First-principles data

- tetragonal YAl$_{2}$ (I4/mmm, tetragonal): MACE-MPA-0 (machine-learned potential) volume 21.3 Å³/atom
- CV2 (P-3m1), +3% uniaxial strain along [0001]: LDA lowest optical phonon at the zone centre (negative if imaginary) 224.7 cm⁻¹
- trigonal platinum ditelluride (P-3m1, trigonal): PET-OMAD-S (machine-learned potential) bulk modulus 63 GPa
- orthorhombic lithium fluoroborate (Cmcm, orthorhombic): r²SCAN formation energy -3.17 eV/atom [lab value: LiBF4 (orthorhombic): formation enthalpy -1876 kJ/mol (298.15 K)]
- Li2HgSiSe2Te2 (Fmm2): PET-MAD-S 1.6 (machine-learned potential) volume 27.3 Å³/atom
- GaAl3N4 (Amm2), -1% uniaxial strain along [100]: r²SCAN longest distance from Ga to its first shell of neighbours 1.947 Å, mean transverse strain 0.235 %
- W8Al3C (P422): HSE06 bulk modulus 266 GPa
- Mg4S2SeTe (I-42m): HSE06 formation energy -1.35 eV/atom
- rhombohedral Sb$_{2}$Se$_{2}$Te (R3m, rhombohedral), +1.2% axial strain in the [1-100] direction: r²SCAN+D3(BJ) energy relative to the unstrained cell 0.843 meV/atom, uniaxial stress, positive in tension 0.787 GPa
- trigonal GaInN$_{2}$ (P3m1, trigonal), -3% uniaxial deformation along [0001], cell otherwise fixed: PET-OMAD-S (machine-learned potential) lowest optical phonon at the zone centre (negative if imaginary) 100.7 cm⁻¹
- monoclinic CaSrSb$_{2}$N$_{2}$ (Pm, monoclinic): GAM calculated band gap 0.00 eV
- tetragonal Bi$_{2}$Mn$_{2}$Ba (I4/mmm, tetragonal): HISS calculated band gap 0.84 eV
- monoclinic sulphur trioxide (P2$_{1}$/c, monoclinic), +3% equibiaxial strain in (010), other strain components zero: PBE0-1/3 calculated band gap 9.25 eV
- hexagonal PdCeAs (P6$_{3}$/mmc, hexagonal): LDA formation energy -1.06 eV/atom
- HfNb3C2P2 (P3m1): r²SCAN volume 14.0 Å³/atom
- tetragonal AuBS$_{2}$ (I-42d, tetragonal): PBEsol hole mass (harmonic mean over directions) 0.594 m_e
- tetragonal Cd$_{4}$S$_{3}$Se (I4/mmm, tetragonal): HISS calculated smallest direct gap 2.229 eV
- cubic La$_{3}$CdO (Pm-3m, cubic), -1% axial strain in the [110] direction: r²SCAN+D3(BJ) (remark: doubtful) density of states within about 0.2 eV of the Fermi level 0.606 states/eV per atom
- orthorhombic Zn$_{4}$ScSr (Pmmm, orthorhombic), lattice parameters set to CaScZn$_{4}$ values: r²SCAN (remark: without LO-TO splitting) highest zone-center phonon 244 cm-1
- monoclinic lutetium niobate (C2/m, monoclinic): r²SCAN mean distance from the Lu site to its 6 nearest neighbours 2.214 Å
- monoclinic AgYSe$_{2}$ (C2/m, monoclinic), biaxially strained by +1% in the (010) plane: LDA energy relative to the unstrained cell 1.336 meV/atom, mean in-plane stress, positive in tension 0.825 GPa
- InAl2P2As (I-4m2): LDA (remark: doubtful) electron effective mass 0.33 m_e
- MgCdZn2O4 (I-42m): PET-MAD-S 1.6+D3(BJ) (machine-learned potential) volume 12.6 Å³/atom
- cubic CuPdRb$_{2}$F$_{6}$ (Fm-3m, cubic), lattice parameters set to Rb$_{2}$PdAgF$_{6}$ values: r²SCAN calculated band gap 0.00 eV
- NiRhF6 (R-3): MS0 largest spin moment on one atom 1.794 μB
- tetragonal Hf$_{2}$GeSb$_{3}$ (P-4m2, tetragonal): PET-OMat-S (machine-learned potential) elastic constant C44 47.33 GPa, Poisson's ratio (Hill average) 0.258, longitudinal speed of sound in a polycrystal 4.081 km/s, transverse speed of sound in a polycrystal 2.331 km/s, elastic Debye temperature 272.7 K
- monoclinic Pb$_{3}$SSe$_{2}$ (C2/c, monoclinic): BEEF-vdW formation energy -0.61 eV/atom
- Hg2Zn2SeTe3 (P-4m2): MACE-MPA-0 (machine-learned potential) elastic constant C44 23.34 GPa, Poisson's ratio (Hill average) 0.324, longitudinal speed of sound in a polycrystal 3.118 km/s, transverse speed of sound in a polycrystal 1.591 km/s, elastic Debye temperature 167.9 K
- Ta2NbV3Mn6 (Cmmm), +3% biaxial strain in the (010) plane: HSE06 density of states within about 0.4 eV of the Fermi level 0.210 states/eV per atom, energy relative to the unstrained cell 31.45 meV/atom, mean in-plane stress, positive in tension 12.49 GPa
- rhombohedral Zn$_{6}$MgSe$_{7}$ (R3m, rhombohedral): r²SCAN (remark: doubtful) lattice thermal conductivity along the c axis at 300 K 11.66 W/(m K)
- tetragonal Sc$_{4}$Dy (I4/mmm, tetragonal): MACE-MPA-0 (machine-learned potential) formation energy 0.05 eV/atom
- cubic Ga$_{2}$Zn (Fm-3m, cubic): mBEEF volume 17.9 Å³/atom